Formula; Symmetry; Functional; Volume per atom [Å^3/atom]
Hf4AuGeC2; P-6m2, #187; DFT-PBEsol; 15.8